formula & space group & case & functional & remark & result \\
\hline
Ca$_5$Ge$_2$Sb & I4/mcm & - & DFT (r2SCAN) & - & Ge 4s electron count per atom (filled states) 1.6; Ge 4s-band center vs. VBM (occupied states) -8.09 eV; Ge 4p electron count per atom (filled states) 4.1; Ge 4p-band center vs. VBM (occupied states) -1.80 eV; Sb 5s electron count per atom (filled states) 1.8; Sb 5s-band center vs. VBM (occupied states) -9.35 eV \\
Ta$_3$Mo$_2$Ir & Cmmm & - & DFT (r2SCAN) & - & absolute value of the nuclear quadrupole coupling constant of iridium 526 MHz; maximum iridium nuclear quadrupole resonance (NQR) frequency 263 MHz \\
beta-barium tetraborate & - & CB electrons & r2SCAN + spin-orbit coupling & - & maximum power factor divided by relaxation time at 900 K 27 ×10¹⁰ W/(m K² s) \\
RhPt6Cu & P4/mmm & - & r2SCAN + spin-orbit coupling & - & magnetocrystalline anisotropy coefficient 5.98 MJ/m³; magnetocrystalline anisotropy energy 4.4 meV per magnetic atom; anisotropy field B$_a$ 58 T; magnetic hardness parameter κ 10.56; upper bound on (BH)_max 13 kJ/m³ \\
MoO(SO$_4$) & P$\bar{1}$ & at 300 K & r2SCAN+U & - & 4ph percentage of the scattering rate of heat-carrying modes 8; coherence contribution to lattice thermal conductivity in percent 5 \\
Nb$_2$O$_2$F$_3$ & C2/c & - & r2SCAN shifted to the HSE06 gap & - & α$_{dir}$(589 nm) 14 per μm \\
Pt$_2$SnS$_6$ & C2/m & platinum self-interstitial & DD-RSH-CAM & further charges may be stable & ε(+/2+) − E$_v$ 0.93 eV; E$_c$ − ε(+/2+) 1.06 eV \\
ordered Mg$_{0.75}$Zn$_{0.25}$O & Pm$\bar{3}$m & zinc self-interstitial, in the growth that favours it most & r2SCAN with HSE06 band edges & further charges may be stable & E$_{form}$ at the VBM (q = +2) 1.47 eV \\
VFeNiPt & I$\bar{4}$m2 & - & DFT (r2SCAN) & - & principal component of the electric field gradient at the platinum site -0.36 ×10²¹ V/m²; η of the EFG at Pt 0.00 \\
AgFeO4 & P-1 & - & r2SCAN+U & - & cell volume per atom 12 Å^3/atom \\
Ca$_8$PtZn$_2$ & C2/m & - & DFT (r2SCAN) & - & principal component of the electric field gradient at the platinum site -2.90 ×10²¹ V/m²; η of the EFG at Pt 0.91 \\
Ta$_7$Ir$_6$ & R$\bar{3}$m & 193Ir Mössbauer effect & DFT (r2SCAN) & - & ΔE$_Q$(Ir) -2.84 mm/s; principal component of the electric field gradient at the iridium site -18.3 ×10²¹ V/m²; η of the EFG at Ir 0.20 \\
Sr$_5$Ge$_2$N$_6$ & C2/c & hole transport & HSE06 + spin-orbit coupling & - & absolute Seebeck coefficient S(T = 600 K) at doping level N = 1e+21 cm⁻³ 121 uV/K \\
Rb3NaV2Cl9 & C2/m & - & r2SCAN+U+rVV10 shifted to the HSE06 gap & - & refractive index in the long-wavelength limit 2.47; optical dielectric constant 6.92; index of refraction at 589 nm 1.75; long-wavelength birefringence 1.950; refractive-index anisotropy at 589 nm 0.263; lowest photon energy with direct absorption coefficient α$_{dir}$ ≥ 1 μm⁻¹ 0.54 eV \\
KYHgSe3 & Cmcm & - & r2SCAN+rVV10 & - & principal component of the electric field gradient at the mercury site -18.1 ×10²¹ V/m²; η of the EFG at Hg 0.47; absolute value of the nuclear quadrupole coupling constant of mercury 169 MHz; maximum mercury nuclear quadrupole resonance (NQR) frequency 87.8 MHz \\
iron fluorosulfate & C2/c & - & r2SCAN+U & - & rms displacement of Fe along the a axis at 298 K 0.072 Å; u$_{rms}$(Fe) along b at 298 K 0.089 Å; Fe c-axis RMS displacement at 298 K 0.072 Å; rms displacement of S along the a axis at 298 K 0.070 Å; u$_{rms}$(S) along b at 298 K 0.075 Å; S c-axis RMS displacement at 298 K 0.071 Å \\
Na$_2$CeBiSe$_4$ & P2/m & - & hybrid DFT (HSE06) & - & calculated smallest direct gap 2.47 eV \\
K$_6$Br$_5$ & C2/m & - & hybrid DFT (HSE06) & - & calculated E$_{gap}$ 0.8 eV \\
V$_5$Cr & Cmmm & - & r2SCAN + spin-orbit coupling & - & Cr orbital moment for magnetization along the b axis -0.005 Bohr magnetons \\
Fe(O$_2$)F$_2$ & P$\bar{1}$ & - & r2SCAN+U+rVV10 shifted to the HSE06 gap & - & refractive index in the long-wavelength limit 1.51; optical dielectric constant 2.30; index of refraction at 589 nm 1.54; long-wavelength birefringence 0.181; refractive-index anisotropy at 589 nm 0.217; Abbe number V$_d$ 15 \\
CaIr$_2$Ga$_5$ & Immm & - & DFT (r2SCAN) & - & principal component of the electric field gradient at the iridium site 17.5 ×10²¹ V/m²; η of the EFG at Ir 0.82 \\
Mn$_3$As & I4/mmm & - & DFT (r2SCAN) & - & nearest-neighbour Mn–As distance 2.67 Å; smallest manganese–manganese separation d$_{min}$ 2.67 Å \\
TiIrZn$_2$ & Pmmn & - & DFT (r2SCAN) & - & principal component of the electric field gradient at the iridium site -5.21 ×10²¹ V/m²; η of the EFG at Ir 0.61 \\
YZrZn2 & P4/mmm & - & DFT (r2SCAN) & - & universal anisotropy factor A$_U$ 1.4 \\
ordered In$_{0.75}$Ga$_{0.25}$ & Fm$\bar{3}$m & - & DFT (r2SCAN) & - & hull distance 103 meV/atom \\
ordered CdSn$_{0.5}$Si$_{0.5}$As$_2$ & I$\bar{4}$ & oxygen dopant on an arsenic site & hybrid DFT (HSE06) & - & ε(-/+) − E$_v$ 0.60 eV; E$_c$ − ε(-/+) 0.32 eV \\
Ba$_2$GeAs$_2$ & P2$_1$/c & - & r2SCAN + spin-orbit coupling & The undoped crystal's own electrons and holes change the coefficient by 10 μV/K or more up to 10¹⁸ per cm³ at 600 K and up to 10¹⁹ at 900 K, and the second set's often at heavier doping and lower temperature too. Those values, of which some even have their sign reversed, hang on the gap, and on giving electrons and holes the same relaxation time. r2SCAN usually makes a gap too narrow. HSE06 gives these bands a gap of 0.91 eV & smallest principal value of intrinsic σ/τ at 300 K 4.2e-06 ×10¹⁸ per Ω m s \\
Ni$_9$PdAl$_2$ & P4/mmm & - & r2SCAN + spin-orbit coupling & - & magnetocrystalline anisotropy coefficient -0.33 MJ/m³; magnetocrystalline anisotropy energy -0.040 meV per magnetic atom \\
Ag$_2$GaBO$_4$ & I$\bar{4}$ & holmium dopant on a silver site, site 2a at 0 0 0, in equilibrium with the phases into which the crystal would decompose & r2SCAN with HSE06 band edges & further charges may be stable & E$_{form}$ at the VBM (q = +2) -0.46 eV \\
ordered Ba$_{0.5}$Sr$_{1.5}$Si & Pmc2$_1$ & hole transport & r2SCAN + spin-orbit coupling & The undoped crystal's own electrons and holes change the coefficient by 10 μV/K or more up to 10¹⁹ per cm³ at 600 K and up to 10²⁰ at 900 K, and the second set's often at heavier doping and lower temperature too. Those values, of which some even have their sign reversed, hang on the gap, and on giving electrons and holes the same relaxation time. r2SCAN usually makes a gap too narrow. HSE06 gives these bands a gap of 0.56 eV & absolute Seebeck coefficient S(T = 900 K) at doping level N = 1e+19 cm⁻³ 65 uV/K \\
TiAuZnAl & Pmmm & 197Au Mössbauer effect & DFT (r2SCAN) & - & ΔE$_Q$(Au) 1.63 mm/s; principal component of the electric field gradient at the gold site 14.5 ×10²¹ V/m²; η of the EFG at Au 0.61 \\
Lu2Ti2O7 & C2/m & holes & HSE06 + spin-orbit coupling & - & maximum power factor divided by relaxation time at 300 K 19 ×10¹⁰ W/(m K² s); maximum power factor divided by relaxation time at 600 K 33 ×10¹⁰ W/(m K² s); maximum power factor divided by relaxation time at 900 K 37 ×10¹⁰ W/(m K² s) \\